First-principles data

Nb2Pb (space group I4/mmm)
functional: r2SCAN
calculated band gap: 0.0 eV